Simulation summary

According to r²SCAN, La2Ni4GeSi3 (space group P-4m2) has an optical dielectric constant (real part, 633 nm) of 0.07 and an Im(ε) at 633 nm of 12. According to r²SCAN, AgAu4Zn4 (space group I4/m) has an optical dielectric constant (real part, 633 nm) of -16 and an Im(ε) at 633 nm of 13. According to r²SCAN, monoclinic La$_{3}$Zn$_{4}$In$_{7}$ (space group C2/m) has an optical dielectric constant (real part, 633 nm) of -7.1 and an Im(ε) at 633 nm of 26. At the r²SCAN level, tetragonal YAuGa$_{3}$ (space group I$\bar{4}$m2) shows an optical dielectric constant (real part, 633 nm) of 2.6 and an Im(ε) at 633 nm of 22. At the r²SCAN level, CaCu2Ga3 (space group P6/mmm) shows an optical dielectric constant (real part, 633 nm) of -14 and an Im(ε) at 633 nm of 15. At the r²SCAN level, cubic MgPdCuAg (space group F$\bar{4}$3m) shows an optical dielectric constant (real part, 633 nm) of -9.6 and an Im(ε) at 633 nm of 6.5. According to r²SCAN, trigonal V$_{6}$C$_{2}$N (space group P$\bar{3}$m1) has an optical dielectric constant (real part, 633 nm) of 3.2 and an Im(ε) at 633 nm of 27. According to r²SCAN, tetragonal Sr$_{2}$Ag$_{3}$GaAl$_{4}$ (space group P$\bar{4}$m2) has an optical dielectric constant (real part, 633 nm) of -12 and an Im(ε) at 633 nm of 22.